Computed values

Q: What does HSE06-D3//r²SCAN+rVV10 give for Zr(NMe2)4 adsorbed on α-cristobalite SiO2(101) with 4.9 F per nm² (coverage 0.61 per nm², intact) (remark: not checked against measurements; at best metastable, as a reacted form is lower in r2SCAN+rVV10)?
A: The adsorption energy E_ads (negative = exothermic) is -0.83 eV.

Q: What does rev-vdW-DF2//r²SCAN+rVV10 give for GaMe3 adsorbed on GaN(0001), with three F for every four top Ga atoms (coverage 0.95 per nm², intact) (remark: not checked against measurements; the slab has an unscreened polarization field; at best metastable, as a reacted form is lower in r2SCAN+rVV10; a bond of the surface opens)?
A: The adsorption energy E_ads (negative = exothermic) is -1.65 eV.

Q: What does RPBE-D3//r²SCAN+rVV10 give for SiMe3Cl adsorbed on bare Ge(111), with adatoms and rest atoms (2×2) (coverage 0.60 per nm², intact) (remark: the same calculation in r2SCAN+rVV10 missed its lab check)?
A: The adsorption energy E_ads (negative = exothermic) is -0.41 eV.

Task: estimate the rev-vdW-DF2//r²SCAN+rVV10 result for EtSH adsorbed on Si(111), with one F on each top Si atom (coverage 0.87 per nm², intact) (remark: not checked against measurements; an idealized termination).
Answer: adsorption energy E_ads (negative = exothermic) -0.29 eV

Q: What does r²SCAN+rVV10 give for H2 adsorbed on aminated monoclinic HfO2(001), with 3.8 bridging NH2 and 3.8 bridging OH per nm² (coverage 0.95 per nm², intact) (remark: not checked against measurements; the surface is metastable, as it has a lower form)?
A: The adsorption energy E_ads (negative = exothermic) is -0.13 eV.

Task: estimate the rev-vdW-DF2//r²SCAN+rVV10 result for (3-dimethylaminopropyl)dimethylindium adsorbed on hydroxylated bixbyite In2O3(111), with 3.4 bridging OH per nm² (coverage 0.56 per nm², intact) (remark: not checked against measurements; partly dissociated, with a bond stretched by over 18%; electrons probably enter the slab's conduction band, so it's sensitive to the cell and method; a bond of the surface opens).
Answer: adsorption energy E_ads (negative = exothermic) -1.56 eV

Task: estimate the rev-vdW-DF2//r²SCAN+rVV10 result for CH4 adsorbed on bare tetragonal SrTiO3(001), SrO-ended (coverage 0.83 per nm², intact) (remark: the real surface's reconstruction is left out).
Answer: adsorption energy E_ads (negative = exothermic) -0.19 eV

Task: estimate the optB88-vdW//rev-vdW-DF2 result for Cl* on Si-terminated PtSi(011), axes b < a < c, pre-covered by 3.8 CH3*/nm² (1.58 nm² cell) (remark: the same calculation in rev-vdW-DF2 missed its lab check on clean surfaces).
Answer: E_ads (negative if bound) -3.89 eV and ΔΔE_ads vs. clean surface (positive = weaker binding) -0.10 eV

Q: What does r²SCAN+rVV10//rev-vdW-DF2 give for N2H4 adsorbed on Ir(100) (remark: the same calculation in rev-vdW-DF2 missed its lab check)?
A: The E_ads (negative if bound) is -2.23 eV and the formation energy with NH3(g) and H2(g) as reference states is -0.18 eV.

Q: What does r²SCAN+rVV10//rev-vdW-DF2 give for Ru(tmm)(CO)3 adsorbed on Ru(10-15) precovered with 8.9 O per nm² (1.69 nm² cell, tmm: trimethylenemethane) (remark: the same calculation in rev-vdW-DF2 missed its lab check on clean surfaces; the layer rearranges into a higher form than its reference, and a lower one may exist; an adsorbed state may be short-lived; the layer has a lower arrangement that the search missed; the search may have missed a lower arrangement of the layer)?
A: The E_ads (negative if bound) is -3.41 eV.

Q: What does rev-vdW-DF2 give for CH3N(CH3)CH2CHCH2 on Al-terminated Ni2Al3(10-11) (remark: this method missed its lab check)?
A: The E_ads (negative if bound) is -2.63 eV and the ΔE_form with CH4, NH3 and H2 gases as the energy reference is 2.71 eV.

Q: What does RPBE//rev-vdW-DF2 give for SiH2I2 on Si-terminated TaSi2(10-12) with 7.9 Br atoms per nm² preadsorbed (1.53 nm² cell) (remark: the same calculation in rev-vdW-DF2 missed its lab check on clean surfaces; the surface itself rearranges; an adsorbed state may be short-lived; it may split as it lands; the layer has a lower arrangement that the search missed; may include a further rebuilding of the surface)?
A: The E_ads (negative if bound) is 0.23 eV.

Q: What does rev-vdW-DF2 give for CH3CHCHC(CH3)O adsorbed on Al/Ru-terminated RuAl(110) (remark: this method missed its lab check)?
A: The E_ads (negative if bound) is -2.45 eV and the ΔE_form with CH4, H2O and H2 gases as the energy reference is 2.95 eV.

Q: What does optB88-vdW//rev-vdW-DF2 give for CH3CH(CH3)OH on Mo(110) with 2.9 preadsorbed (CH3)3CN per nm² (1.75 nm² cell) (remark: the same calculation in rev-vdW-DF2 missed its lab check on clean surfaces)?
A: The E_ads (negative if bound) is -0.61 eV.

Task: estimate the optB88-vdW//rev-vdW-DF2 result for Al(CH3)2Cl adsorbed on the mixed aluminum/iridium-terminated (110) face of IrAl already covered with 2.9 PF3 species per square nanometer (1.02 nm² cell) (remark: the same calculation in rev-vdW-DF2 missed its lab check on clean surfaces; a bond is so stretched that an adsorbate may be little more than its pieces; it may split as it lands).
Answer: E_ads (negative if bound) -1.66 eV and ΔΔE_ads vs. clean surface (positive = weaker binding) 0.21 eV

Task: estimate the ωB97M-V//r²SCAN+rVV10 result for N2 on an initially clean (110) surface of In0.5Ga0.5As (coverage 0.69 per nm², intact) (remark: the same calculation in r2SCAN+rVV10 missed its lab check; the alloy is an ordered stand-in).
Answer: adsorption energy E_ads (negative = exothermic) -0.22 eV

Q: What does optB88-vdW//rev-vdW-DF2 give for Sc(Me-amd)3 adsorbed on Al/Sc-terminated Al3Sc(111) precovered with 6.9 H per nm² (2.03 nm² cell, Me-amd: N,N'-dimethylacetamidinate) (remark: the same calculation in rev-vdW-DF2 missed its lab check on clean surfaces; the search may have missed a lower arrangement of the layer)?
A: The E_ads (negative if bound) is -2.20 eV.

Task: estimate the RPBE//rev-vdW-DF2 result for Rh(Me-amd)(CO)2 adsorbed on Rh(111) precovered with 1.9 Me-amd per nm² (1.57 nm² cell, Me-amd: N,N'-dimethylacetamidinate) (remark: the same calculation in rev-vdW-DF2 missed its lab check on clean surfaces).
Answer: E_ads (negative if bound) -0.01 eV

Q: What does rev-vdW-DF2 give for aniline (C6H5NH2) adsorbed on the clean (100) surface of TaC (coverage 0.78 per nm², intact) (remark: the same calculation in r2SCAN+rVV10 missed its lab check)?
A: The adsorption energy E_ads (negative = exothermic) is -1.39 eV.

Q: What does r²SCAN+rVV10//rev-vdW-DF2 give for SiH4 adsorbed on Co/Si-terminated CoSi(100) precovered with 13.7 Si per nm² (1.17 nm² cell) (remark: the same calculation in rev-vdW-DF2 missed its lab check on clean surfaces; the slab's lower magnetic state isn't used)?
A: The E_ads (negative if bound) is -0.26 eV.

Q: What does optB88-vdW//rev-vdW-DF2 give for F adatom on Si-terminated IrSi(011) (axes b < a < c) at an Si precoverage of 15.3 nm⁻² (1.57 nm² cell) (remark: the same calculation in rev-vdW-DF2 missed its lab check on clean surfaces; the surface itself rearranges; the layer is metastable)?
A: The E_ads (negative if bound) is -5.83 eV and the ΔΔE_ads vs. clean surface (positive = weaker binding) is -0.35 eV.

Task: estimate the RPBE-D3//r²SCAN+rVV10 result for RuCp2 adsorbed on 4H-SiC(000-1), with one H on each top C atom (coverage 1.02 per nm², intact) (remark: not checked against measurements).
Answer: adsorption energy E_ads (negative = exothermic) -0.55 eV

Q: What does RPBE-D3//r²SCAN+rVV10 give for hexafluoroacetylacetone (enol) adsorbed on fluorinated monoclinic ZrO2(-111), with 18.0 F per nm² (coverage 0.75 per nm², intact) (remark: not checked against measurements; the surface is metastable, as it has a lower form; a bond of the surface opens)?
A: The adsorption energy E_ads (negative = exothermic) is -1.47 eV.

Q: What does RPBE//rev-vdW-DF2 give for CH3 adsorbed on Al-terminated γ-TiAl(110) precovered with 3.7 CH3CH(CH3)O per nm² (1.37 nm² cell) (remark: the same calculation in rev-vdW-DF2 missed its lab check on clean surfaces; the search may have missed a lower arrangement of the layer)?
A: The E_ads (negative if bound) is -1.21 eV and the ΔΔE_ads vs. clean surface (positive = weaker binding) is 0.36 eV.

Task: estimate the optB88-vdW//rev-vdW-DF2 result for SiH2I2 on Si-terminated Mo3Si(110) with 8.9 Cl atoms per nm² preadsorbed (1.35 nm² cell) (remark: the same calculation in rev-vdW-DF2 missed its lab check on clean surfaces; it may split as it lands).
Answer: E_ads (negative if bound) -0.55 eV

Task: estimate the r²SCAN+rVV10 result for HNMe2 adsorbed on hydroxylated α-Al2O3(1-102), with 4.1 terminal OH and 4.1 bridging OH per nm² (coverage 0.82 per nm², intact) (remark: not checked against measurements).
Answer: adsorption energy E_ads (negative = exothermic) -1.64 eV

Q: What does HSE06-D3//r²SCAN+rVV10 give for BCl3 adsorbed on AlN(10-10), with one F on each top Al and one H on each top N (coverage 1.08 per nm², intact) (remark: not checked against measurements; at best metastable, as a reacted form is lower in r2SCAN+rVV10)?
A: The adsorption energy E_ads (negative = exothermic) is -0.51 eV.

Task: estimate the r²SCAN+rVV10 result for atomic N adsorbed on β-Si3N4(0001) with 6.0 Cl and 6.0 NH per nm² (coverage 0.67 per nm²) (remark: not checked against measurements; at best metastable, as a reacted form is lower in r2SCAN+rVV10; a bond of the surface opens).
Answer: adsorption energy E_ads (negative = exothermic) -1.03 eV and adsorption energy relative to ½ N2 3.77 eV

Q: What does rev-vdW-DF2 give for pyridine adsorbed on bare TiC(100) (coverage 0.82 per nm², intact) (remark: the same calculation in r2SCAN+rVV10 missed its lab check)?
A: The adsorption energy E_ads (negative = exothermic) is -0.96 eV.

Task: estimate the optB88-vdW//rev-vdW-DF2 result for Mo(N(CH3)2)4 adsorbed on Si-terminated tetragonal MoSi2(112) precovered with 1.2 N(CH3)2 per nm² (1.65 nm² cell) (remark: the same calculation in rev-vdW-DF2 missed its lab check on clean surfaces).
Answer: E_ads (negative if bound) -3.32 eV

Task: estimate the ωB97M-V//r²SCAN+rVV10 result for HBr on GaAs(100) (2×2) with As dimers each bearing a single H (coverage 0.78 per nm², intact) (remark: not checked against measurements).
Answer: adsorption energy E_ads (negative = exothermic) -0.33 eV

Q: What does optB88-vdW//rev-vdW-DF2 give for SiH2I2 on Ni/Si-terminated NiSi(111) with preadsorbed acac (1.9 nm⁻²) (1.54 nm² cell, acac: acetylacetonate) (remark: the same calculation in rev-vdW-DF2 missed its lab check on clean surfaces)?
A: The E_ads (negative if bound) is -0.81 eV.